Task: estimate the DFT (PBEsol) result for Ga substituting for Si (next to 4 Mo, 2 Si and 4 Ti) in Ti4Mo2Si5 (C2/c) (1 in 20).
Answer: density of states within about 0.4 eV of the Fermi energy 0.515 states/eV per atom

Task: estimate the r2SCAN meta-GGA result for a neutral Zn vacancy (next to 2 Sc, 4 Y and 8 Zn) in YScZn6 (P4/mmm) (32-atom cell).
Answer: density of states within about 0.4 eV of the Fermi energy 0.305 states/eV per atom

Task: estimate the DFT (PBEsol) result for neutral Sr on the Ba site (Sr$_\text{Ba}$) in Ba$_{2}$SrZn (P4/mmm, #123) (32-atom simulation cell).
Answer: density of states within about 0.4 eV of the Fermi energy 1.111 states/eV per atom

Q: What does r2SCAN+SOC give for a neutral interstitial H atom (H$_\text{i}$) in SnGe$_{3}$ (I$\bar{4}$2d, #122) (32-atom simulation cell)?
A: The density of states within about 0.4 eV of the Fermi energy is 0.142 states/eV per atom.